compound, system, method, remark, result
reaction Rh(cod)(Cp)* → Rh(cyclo[CCH2CH2CHCHCH2CH2CH])(Cp)* + H* on Rh(211) precovered with 11.2 H per nm², "1.78 nm² cell, cod: 1,5-cyclooctadiene", harmonic transition-state theory on rev-vdW-DF2, "this method missed its lab check on clean surfaces' barriers; the barrier may be too high, as the path starts above the reactants' lowest state; may be too fast, as any rise to the separated fragments isn't counted", decadic logarithm of the reactive sticking coefficient at 300 °C in the absence of blocking by the layer 0.0
reaction chd* → cyclo[CH2CHCHCHCHCH]* + H* on Mo(110) precovered with 1.1 PhMe per nm², "1.75 nm² cell, chd: 1,3-cyclohexadiene", harmonic transition-state theory on optB88-vdW//rev-vdW-DF2, "the same calculation in rev-vdW-DF2 missed its lab check on clean surfaces' barriers; any barrier to entering the layer is left out; may be too fast, as any rise to the separated fragments isn't counted", decadic logarithm of the reactive sticking coefficient at 300 °C in the absence of blocking by the layer 0.0
"elementary step Ni(CH2CHCH2)2* → Ni(CH2CHCH2)(CH2CHCH)* + H* on NiAl(110) (Al/Ni termination, CH2CHCH2 precoverage 2.1 nm⁻²)", slab cell with a surface area of 0.94 nm², harmonic transition-state theory on rev-vdW-DF2, "this method missed its lab check on clean surfaces' barriers; any barrier to entering the layer is left out; may be too fast, as any rise to the separated fragments isn't counted", decadic logarithm of the reactive sticking coefficient at 300 °C in the absence of blocking by the layer -2.5
the reaction SiHCl3* → SiCl3* + H* on Si-terminated tetragonal MoSi2(112) precovered with 1.8 C6H6 per nm², 1.65 nm² cell, harmonic transition-state theory on RPBE//rev-vdW-DF2, "any barrier to entering the layer is left out; only an estimate, as no saddle converged; may be too fast, as any rise to the separated fragments isn't counted", decadic logarithm of the reactive sticking coefficient at 300 °C in the absence of blocking by the layer -12.5
reaction Ru(C6H6)(chd)* → Ru(chd)* + C6H6* on Ru(10-15) precovered with 5.9 CO per nm², "1.69 nm² cell, chd: 1,3-cyclohexadiene", harmonic transition-state theory on RPBE//rev-vdW-DF2, "the barrier may be too high, as the path starts above the reactants' lowest state; any barrier to entering the layer is left out; may be too fast, as any rise to the separated fragments isn't counted", decadic logarithm of the reactive sticking coefficient at 300 °C in the absence of blocking by the layer -9.8
Ir(cod)(Cp)* → Ir(cyclo[CCHCHCHCH])(cod)* + H* on Ir(211), "cod: 1,5-cyclooctadiene", harmonic transition-state theory on RPBE//rev-vdW-DF2, "the barrier may be far too high, as the path may not begin at the reactant's lowest pose; DFT didn't follow the whole path", log10 of the reaction probability per gas-surface collision at 300 °C -6.0
"dissociation of adsorbed SiH4 into adsorbed SiH3 and H on Br-covered, Si-terminated tetragonal WSi2(112) (6.4 Br nm⁻²)", slab cell with a surface area of 1.24 nm², harmonic transition-state theory on rev-vdW-DF2, this method missed its lab check on clean surfaces' barriers; the layer has a lower arrangement that the search missed; the surface itself rearranges, decadic logarithm of the reactive sticking coefficient at 300 °C in the absence of blocking by the layer -8.8
reaction Co(tmeda)Cl2* → CoCl2* + tmeda* on Si-terminated CoSi2(111) precovered with 5.4 CH3 per nm², "1.49 nm² cell, tmeda: tetramethylethylenediamine", harmonic transition-state theory on RPBE//rev-vdW-DF2, "the surface itself rearranges; any barrier to entering the layer is left out; DFT didn't follow the whole path; may be too fast, as any rise to the separated fragments isn't counted", decadic logarithm of the reactive sticking coefficient at 300 °C in the absence of blocking by the layer -17.6